Calculated properties

crystal, space group, case, theory, remark, result
MoSi2, I4/mmm, "cleavage through a sheet of Cu on Mo sites in the (001) plane, C11b structure, 2.44 Cu per nm² or 1 per 4 primitive cells of the plane, neutral cell, cut between atomic planes 1.33 Å apart, with Si outermost on both sides", r2SCAN, -, rigid separation energy (at a rigid opening of 0.25 Å) 0.365 J/m²; rigid separation energy (at a rigid opening of 0.45 Å) 0.932 J/m²; rigid separation energy (at a rigid opening of 0.53 Å) 1.178 J/m²; rigid separation energy (at a rigid opening of 0.65 Å) 1.545 J/m²; rigid separation energy (at a rigid opening of 0.9 Å) 2.251 J/m²; rigid separation energy (at a rigid opening of 1.4 Å) 3.267 J/m²
CuAu intermetallic, P4/mmm, "cleavage fracture on (110) planes, L10-ordered, one face Cu-terminated and the other Au-terminated, cut across a 1.42 Å interplanar gap", r2SCAN, -, "rigid separation energy (at a rigid opening of 1.05 Å) 1.457 J/m²; rigid separation energy (at a rigid opening of 1.4 Å) 1.914 J/m²; rigid separation energy (at a rigid opening of 1.9 Å) 2.364 J/m²; rigid separation energy (at a rigid opening of 2.6 Å) 2.694 J/m²; rigid separation energy (at a rigid opening of 3.6 Å) 2.858 J/m²; rigid separation energy (rigidly separated, far apart) 2.920 J/m²"
Zn, P63/mmc, "cleavage fracture on (11-20) planes, interlayer spacing 1.30 Å at the cleavage plane", r2SCAN, -, "rigid separation energy (at a rigid opening of 1.05 Å) 1.413 J/m²; rigid separation energy (at a rigid opening of 1.4 Å) 1.792 J/m²; rigid separation energy (at a rigid opening of 1.9 Å) 2.148 J/m²; rigid separation energy (at a rigid opening of 2.6 Å) 2.415 J/m²; rigid separation energy (at a rigid opening of 3.6 Å) 2.574 J/m²; rigid separation energy (rigidly separated, far apart) 2.627 J/m²"
Ru, P63/mmc, "cleavage through a sheet of Ge on Ru sites in the (0001) plane, 3.95 Ge per nm² or 1 per 4 primitive cells of the plane, neutral cell, cut between atomic planes 2.13 Å apart", r2SCAN, r2SCAN probably overstates the clean faces' magnetism, rigid separation energy (at a rigid opening of 0.25 Å) 0.428 J/m²; rigid separation energy (at a rigid opening of 0.45 Å) 1.069 J/m²; rigid separation energy (at a rigid opening of 0.65 Å) 1.727 J/m²; rigid separation energy (at a rigid opening of 0.9 Å) 2.479 J/m²; rigid separation energy (at a rigid opening of 1.4 Å) 3.585 J/m²; rigid separation energy (at a rigid opening of 2.2 Å) 4.438 J/m²
Cu, Fm-3m, "cleavage through a sheet of S on Cu sites in the (111) plane, 9.04 S per nm² or 1 per 2 primitive cells of the plane, neutral cell, cut between atomic planes 2.06 Å apart", r2SCAN, -, rigid separation energy (at a rigid opening of 0.25 Å) 0.137 J/m²; rigid separation energy (at a rigid opening of 0.39 Å) 0.263 J/m²; rigid separation energy (at a rigid opening of 0.45 Å) 0.317 J/m²; rigid separation energy (at a rigid opening of 0.65 Å) 0.492 J/m²; rigid separation energy (at a rigid opening of 0.9 Å) 0.681 J/m²; rigid separation energy (at a rigid opening of 1.4 Å) 0.953 J/m²
Si3N4, P63/m, "(10-10) cleavage through a layer of interstitial H, beta-Si3N4 lattice, H sheet density of 4.53 per nm², i.e. 1 per 2D primitive cell, cell with no net charge, parted where the atomic layers are 1.24 Å apart, both halves ending in Si", r2SCAN, the guest affects this cut only indirectly, rigid separation energy (at a rigid opening of 0.25 Å) 0.761 J/m²; rigid separation energy (at a rigid opening of 0.45 Å) 1.844 J/m²; rigid separation energy (at a rigid opening of 0.65 Å) 2.949 J/m²; rigid separation energy (at a rigid opening of 0.9 Å) 4.174 J/m²; rigid separation energy (at a rigid opening of 1.4 Å) 5.908 J/m²; rigid separation energy (at a rigid opening of 2.2 Å) 6.869 J/m²